rhombohedral Ni3Fe5 [R32] | DFT (r2SCAN) | density of states within about 0.2 eV of the Fermi level: 0.692 states/eV per atom | spin polarisation near the Fermi level: -61.33 % | largest spin moment on one atom: 2.992 μB
tetragonal Zn4O3S [I-42m], at 4 GPa | DFT (PBEsol) (remark: without LO-TO splitting) | highest zone-center phonon: 514 cm-1
cubic Mg3CaTe4 [Pm-3m] | GLLB-SC | electron effective mass: 0.26 m_e
monoclinic SnCdLi2S3Se [Cm] | PET-MAD-S 1.6 (machine-learned potential) | formation energy: -1.01 eV/atom
cubic InAg2Zr [F-43m] | DFT (PBEsol) | volume: 18.9 Å³/atom
CaGeSi [Imma] | SG4 | volume: 19.2 Å³/atom
TaRu2Ag [I-4m2] | DFT (PBEsol) | elastic constant C13: 191.0 GPa | elastic constant C33: 374.9 GPa | elastic constant C44: 138.3 GPa | Drude plasma energy (mean over directions): 3.870 eV | Drude plasma energy (in the basal plane): 4.051 eV | Drude plasma energy (along c): 3.479 eV
hexagonal RuNbGe [P-6m2] | PBEsol+DMFT | largest lasting moment of a d shell in the paramagnet: 0.049 μB | largest instantaneous moment of a d shell: 1.732 μB | mass enhancement of the quasiparticles: 1.121
ScVN2 [R-3m] | hybrid DFT (HSE06) | calculated band gap: 0.00 eV
W2TiMoSi4 [Pm] | SG4 | density of states within about 0.2 eV of the Fermi level: 0.518 states/eV per atom
tetragonal Ga3Nb [I4/mmm], +0.8% uniaxial strain along [001] | DFT (r2SCAN) | lattice constant a: 3.787 Å | lattice constant c: 8.791 Å | density: 7.958 g/cm³ | mean distance to the nearest neighbour: 2.678 Å | shortest distance from Ga to its first shell of neighbours: 2.678 Å | longest distance from Ga to its first shell of neighbours: 2.901 Å [lab value: unstrained Ga3Nb (TiAl3 type (DO22), I4/mmm): a = 3.79 Å]
tetragonal IrRuSc2 [P4/mmm] | hybrid DFT (HSE06) (remark: doubtful) | density of states within about 0.2 eV of the Fermi level: 0.390 states/eV per atom | mean Fermi velocity: 7.006 10⁵ m/s